Calculated properties

1. gaseous SiI2(CH3)2, 10 Pa in 100 Pa of N2: unimolecular rate theory on r²SCAN-D4//PBE0-D3(BJ) (remark: the same calculation in ωB97M-V missed its lab check on main-group rates; faster routes may be missing) log10 of an upper bound on the summed rates of all one-step unimolecular decomposition channels in s⁻¹ at 100 °C -25.1, log10 of an upper bound on the summed rates of all one-step unimolecular decomposition channels in s⁻¹ at 200 °C -16.2, log10 of an upper bound on the summed rates of all one-step unimolecular decomposition channels in s⁻¹ at 300 °C -10.3, log10 of an upper bound on the summed rates of all one-step unimolecular decomposition channels in s⁻¹ at 400 °C -6.2, temperature where the upper bound to the summed rate of one-step unimolecular decomposition pathways equals 0.01 s⁻¹ 545 °C
2. Rh(CH2CHCH2)(CO)2(g) + 1/4 H2O(g) = Rh(s) + 11/12 CH3CHCH2(g) + 9/4 CO(g): optB88-vdW//rev-vdW-DF2 (remark: this method missed its lab check, putting depositions too far uphill) electronic energy of reaction 1.05 eV, reaction free energy at 200 °C with each gas at 1 bar -0.36 eV, reaction free energy at 300 °C with each gas at 1 bar -0.63 eV, reaction free energy at 400 °C with each gas at 1 bar -0.90 eV
3. AlN(0001), with NH2 on three in four of the top Al atoms and NH3 on the rest, reaction N-H* + MoCl5 → N-MoCl4* + HCl, 1.00 nm² cell, gas at 10 Pa: transition-state theory on rev-vdW-DF2//r²SCAN+rVV10 (remark: not checked against measurements; other bonds change too; the polar slab has an unscreened field) Arrhenius activation energy for desorption of the gaseous product at 250 °C 0.32 eV, log10 of the desorption rate constant of the gaseous product in s⁻¹ at 250 °C 11.4
4. NEt3 adsorbed on bare α-MoO3(010), coverage 0.77 per nm², intact: rev-vdW-DF2//r²SCAN+rVV10 (remark: the gap nearly closes, so it's sensitive to the cell and method) binding energy to the surface (negative if bound) -0.76 eV
5. Sn at a (10-11)[1-210] STGB in hcp Ru, substituting for Ru, 7.6 solute atoms per nm²: LAK + Landauer transport (remark: the same calculation in r2SCAN missed its lab check on pure metals' clean boundaries; may not be converged) ΔγGB (specific resistance change from the clean GB) 0.994 fΩ m², specific resistance 1.28 fΩ m², 1 − T̄ (T̄ = mean electron transmission probability) 67.6 %, Landauer conductance per unit cross-sectional area 0.5273 ×10¹⁵ S/m²
6. inward H diffusion at Al(111), 2.0 H atoms/nm², from its most stable site on the surface to that up to 2.15 Å deep: BEEF-vdW on rescaled rev-vdW-DF2 geometries overall classical barrier height (ZPE excluded) 0.63 eV
7. polar Pca2₁ phase of Hf0.5Zr0.5O2 with 6.25 cat.% Mg and compensating vacancies on 3.12% of O sites, stress-free, one quasi-random Hf15Zr15Mg2O62 cell, uniform polarization reversal with the polar and spacer layers swapping roles: GGA-PBEsol (remark: the same calculation in r2SCAN+rVV10 missed its lab check; real films switch at far lower fields) intrinsic coercive field from the maximum slope of the switching path, forward 9.3 MV/cm, intrinsic coercive field for backward switching, from the steepest slope of the energy path 4.9 MV/cm
8. MgO [Fm-3m], C on O's site, charge -2, Oh symmetry, atom: the defect's C, with 6 Mg as neighbours: r²SCAN on-site force constant along the stiffest axis (all other atoms fixed) 23.1 eV/Å², middle eigenvalue of the on-site force-constant matrix with all other atoms held fixed 23.1 eV/Å², smallest eigenvalue of the on-site force-constant matrix with all other atoms held fixed 23.0 eV/Å²
9. monoclinic HfO2, carbon–calcium defect pair (C_O–Ca_Hf), charge +2, at a 3-fold site of O, C1 symmetry, local vibrational mode: the highest of 2, mainly a stretch of O-C: PBEsol at r²SCAN's lattice (remark: its lab check passed, but had no case like this) ω_harm 1285 1/cm
10. Al(CH3O)(CH3)* → Al(CH3O)* + CH3* on Al-terminated Al3Ta(110): rev-vdW-DF2 (remark: this method puts whole depositions too far uphill) ΔEr (each adsorbed species calculated separately) 0.90 eV
11. Si(111) with one H on each top Si atom, etch step (*Si)SiH2F + HF(g) → *SiH + SiH2F2(g) (HF breaking the last Si-Si back bond), 1.15 nm² cell: rev-vdW-DF2//r²SCAN+rVV10 (remark: r2SCAN+rVV10 missed its lab check on barriers) activation energy from the adsorbed state 1.33 eV, transition state energy with respect to the separated reactants 1.06 eV, reverse activation energy from the adsorbed products 2.36 eV
12. the gas-phase ligand exchange MoF6 + Zn(C2H5)2 → Mo(C2H5)F5 + Zn(C2H5)F: ωB97X-D3(BJ) activation entropy at 298 K and 1 bar relative to the separated reactants on the singlet surface -180.1 J/(mol K), vibrational zero-point component of Δ‡H on the singlet PES referenced to the separated reactants 5.4 kJ mol⁻¹
13. β-Si3N4(0001) with surface group densities of 6.0 nm⁻² (OH) and 6.0 nm⁻² (NH), reaction O-H* + HfCp(NMe2)3 → O-Hf(NMe2)3* + CpH (HfCp(NMe2)3 = (cyclopentadienyl)tris(dimethylamido)hafnium), 1.50 nm² cell: ωB97M-V//r²SCAN+rVV10 (remark: not checked against measurements; the gaseous product is hardly bound there; the slab has a lower form) ΔE, separated reactants → adsorbed products -0.29 eV
14. clean NiAl(110) surface, C atom (bonded to N and 3 C) of intact adsorbed tBuNH2, coverage 1.08 per nm²: r²SCAN ΔSCF on r²SCAN+rVV10 geometries (remark: not checked against measurements) initial-state part of the C 1s shift (relative to C bonded to N and 3 C in gaseous tBuNH2, after adding the adsorbate-free surface's work function) 1.86 eV
15. Ga/W co-substituted rutile TiO2 (2 Ga and 1 W per 8 f.u., each replacing one Ti), lowest arrangement found, stress-free, space group C2, the ideal rutile cell's axes a ≤ b: PBEsol on r²SCAN+rVV10 geometries (remark: not checked against measurements) mean Ga Born charge Z* parallel to a 4.19 e, mean Born charge of gallium in the b direction 4.19 e, average Born effective charge of Ga along the c axis 4.14 e, mean O Born charge Z* parallel to a -2.78 e, mean Born charge of oxygen in the b direction -2.78 e, average Born effective charge of O along the c axis -3.18 e
16. surface-bound CH2NC on silicon-terminated Mo5Si3(110): r²SCAN+rVV10//rev-vdW-DF2 (remark: the same calculation in rev-vdW-DF2 missed its lab check) formation energy relative to CH4(g), NH3(g) and H2(g) 3.49 eV
17. a-In–Ga–Zn–O with cation ratio In:Ga:Zn = 2:1:1, Zn atom (bonded to 4 O; 3.78 Å from the defect) at an O vacancy (charge 0; the missing O was bonded to 1 In, 1 Ga and 2 Zn; nearest metals In at 1.5 Å, Ga at 1.8 Å, Zn at 1.8 Å, Zn at 2.8 Å and Ga at 3.7 Å): LAK on r²SCAN geometries (remark: such values missed their lab check; a learned potential made the glass) ⁶⁷Zn quadrupole coupling constant (C_Q) 12.4 MHz
18. amorphous In-Ga-Zn oxide (In:Ga:Zn = 10:1:1), O atom (bonded to 3 In; 2.90 Å from the defect) at interstitial H (charge -1; as a hydroxyl; nearest metals In at 2.4 Å, In at 2.5 Å, In at 2.6 Å, In at 2.7 Å and In at 2.9 Å): LAK on r²SCAN geometries (remark: such values missed their lab check; a learned potential made the glass; the structure isn't a minimum in HSE06; it may ionize in a larger cell; metals trap two of the electrons, and in HSE06 such forms are almost never as stable as charge +1; includes a lasting rearrangement of the glass) oxygen-17 quadrupolar coupling C_Q 5.08 MHz
19. the reaction Zr(N(CH3)2)(Cp)* → Zr(N(CH3)2)* + (Cp)* on Si-terminated ZrSi2(021) (axes c < a < b): rev-vdW-DF2 (remark: this method puts whole depositions too far uphill) ΔEr (each adsorbed species calculated separately) 1.09 eV
20. elementary step CHCHC* + * → CHC* + CH* on Ir(111): rev-vdW-DF2 (remark: not checked against measurements) ΔEr (each adsorbed species calculated separately) 0.00 eV
21. unsupported 8-cation-layer (011) slab cleaved from ferroelectric o-ZrO2 (Pca21), polar axis c, at +1.5% biaxial strain, with 1 × (OH⁻ added on the positive face and H⁺ added on the negative face) per 39 Å² cell: r²SCAN+rVV10 (remark: the same calculation in HSE06 missed its lab check; sensitive to the arrangement of H; the k-mesh can miss a band edge) bulk-referenced ionization potential of the positively polarized surface 7.32 eV, bulk-referenced ionization potential of the negatively polarized surface 5.93 eV
22. amorphous In-Ga-O with In:Ga = 2:1, O atom (neighbours Ga at 1.90 Å (which has 4 O), In at 2.09 Å (5 O), Ga at 2.15 Å (4 O), In at 2.48 Å (6 O); 2.28 Å from the defect) at an O vacancy (charge +1; the missing O was bonded to 2 In and 2 Ga; nearest metals Ga at 1.8 Å, Ga at 1.9 Å, In at 2.6 Å, In at 2.9 Å and Ga at 3.4 Å): r²SCAN (remark: a learned potential made the glass; this form is never the stable one in HSE06) l = 0 component of the spin population in the atom's PAW augmentation sphere 0.006 electrons, p-orbital spin population in the atom's PAW sphere 0.057 electrons
23. gaseous W(OSiH2OSiH2OH)Cl4: ωB97X-D3(BJ) dipole moment 5.11 D
24. isolated neutral O–Mn diatomic system, lowest electronic state found: scalar-relativistic r²SCAN highest occupied molecular orbital (HOMO) energy at r = 0.9 Å -2.91 eV, highest occupied molecular orbital (HOMO) energy at r = 1 Å -2.76 eV, highest occupied molecular orbital (HOMO) energy at r = 1.1 Å -4.32 eV, highest occupied molecular orbital (HOMO) energy at r = 1.2 Å -4.60 eV, highest occupied molecular orbital (HOMO) energy at r = 1.3 Å -4.92 eV, highest occupied molecular orbital (HOMO) energy at r = 1.4 Å -5.22 eV
25. a-In–Ga–Zn–O with cation ratio In:Ga:Zn = 2:2:1, Zn atom (with a share of the trapped electrons; neighbours O at 1.95, 2.12 and 2.29 Å; nearest metal Zn at 2.50 Å; 2.57 Å from the defect) at interstitial H (charge -1; as a hydroxyl; nearest metals Ga at 2.4 Å, Zn at 2.6 Å, Zn at 2.6 Å, In at 2.8 Å and Ga at 2.9 Å): LAK ΔSCF on r²SCAN geometries (remark: not checked against measurements; a learned potential made the glass; it may ionize in a larger cell; metals trap two of the electrons, and in HSE06 such forms are almost never as stable as charge +1; without the cell's charged background, about 0.2 eV higher per unit of positive charge) Zn 2p chemical shift in binding energy, referenced to the average of all Zn sites in the defect-free film -0.25 eV
26. SiO2 on Si(110), Si dangling bond (backed by three Si, a centre of the Pb family) with added F near the interface, 0.8 Å into the Si from interface 2: HISS (remark: one site in one model; the site was built around H, so may be tight; a lower structure may be missing; not checked against measurements) Eb(F) at constant q = 0 (vs. free F atom, Eb > 0 means bound) 5.46 eV, energy gained on binding a free fluorine atom when the Fermi level lies at the valence band maximum of silicon 5.22 eV, binding energy relative to an isolated F atom with the Fermi level at Si midgap (positive = bound) 5.46 eV, binding energy relative to an isolated F atom with the Fermi level at the Si conduction band minimum (positive = bound) 5.46 eV
27. an isolated pair of neutral Mg and Se atoms, lowest electronic state found: scalar-relativistic r²SCAN highest occupied molecular orbital (HOMO) energy at r = 0.5 Å -4.91 eV, highest occupied molecular orbital (HOMO) energy at r = 0.6 Å -5.67 eV, highest occupied molecular orbital (HOMO) energy at r = 0.7 Å -5.76 eV, highest occupied molecular orbital (HOMO) energy at r = 0.8 Å -5.83 eV, highest occupied molecular orbital (HOMO) energy at r = 0.9 Å -5.82 eV, highest occupied molecular orbital (HOMO) energy at r = 1 Å -5.78 eV
28. amorphous In-Zn oxide (In:Zn = 5:1), In atom (with a share of the trapped electrons; neighbours O at 2.12, 2.16 and 2.19 Å; nearest metal Zn at 2.78 Å; 2.99 Å from the defect) at interstitial H (charge -1; as a hydroxyl; nearest metals Zn at 2.5 Å, In at 2.6 Å, In at 2.8 Å, In at 2.9 Å and In at 2.9 Å): LAK on r²SCAN geometries (remark: such values missed their lab check, which had only other elements; a learned potential made the glass; it may ionize in a larger cell; metals trap two of the electrons, and in HSE06 such forms are almost never as stable as charge +1; includes a lasting rearrangement of the glass) ¹¹⁵In nuclear quadrupole coupling constant (C_Q) -266 MHz, EFG tensor asymmetry 0.12
29. zinc-blende AlAs [F-43m], C on As's site next to a vacancy of As, in its lowest form at each charge: DD-r²SCAN (remark: the pair may not be bound; not checked against measurements) charge-state transition level (0/2−) referenced to the VBM 1.82 eV, d(ET − EV)/dp, 0/-2 level -28 meV/GPa, shift per unit pressure of the (0/-2) trap depth measured from the conduction band edge, EC − ET 10 meV/GPa
30. a-In–Ga–Zn–O with cation ratio In:Ga:Zn = 1:3:2, O atom (neighbours Zn at 1.95 Å (which has 4 O), Zn at 2.04 Å (4 O), In at 2.10 Å (5 O), In at 2.14 Å (6 O)), defect-free, quenched sample 2, 1 eV broadening, energy scale calibrated to ZnO's measured peak: LAK with a full core hole on r²SCAN geometries (remark: such values missed their lab check; a learned potential made the glass) O K-edge onset energy (σ = 0.25 Mb) 531.89 eV, normalized first moment of the O K-edge XAS spectrum over 528–548 eV 538.78 eV, oxygen K-edge absorption peak energy (1st of 4 peaks) 533.6 eV, E_peak (O K-edge XAS, 2nd of 4 peaks) 536.6 eV, energy position of peak 3 of 4 in the O K-edge absorption spectrum 540.8 eV, O K-edge NEXAFS peak position (4th of 4) 544.6 eV
31. the first transition state in the aqueous cleavage of the Si-N bond of Si(NH2)2F-NHSiH3 (a cluster model of silicon nitride) by OH⁻, 2 further explicit waters, etchant at 1 mol/L, associative path; at this point: Si-O forms and H transfer: B3LYP-D4/C-PCM r(Si–N_leaving) 1.717 Å, modulus of the imaginary frequency ωi 77 1/cm, Si-O distance (forming bond) 2.588 Å, ∠(incoming group···central atom–leaving group) 81 degrees
32. short-circuited Cr/BaTiO3/Cr heterostructure (tetragonal P4mm film, all layers (001)-oriented), 16 cation planes thick, ending in TiO2 below and BaO above, bcc Cr strained to fit the film, single domain, polarized away from the top interface, reached by spontaneous reversal from the opposite polarity, planes counted from the interface that the polarization points away from: r²SCAN+rVV10 (remark: not checked against measurements) layer-resolved density of states at EF for cation layer 13 0.0024 per eV per cation, layer-resolved density of states at EF for cation layer 14 0.17 per eV per cation, layer-resolved density of states at EF for cation layer 15 0.011 per eV per cation, layer-resolved density of states at EF for cation layer 16 0.40 per eV per cation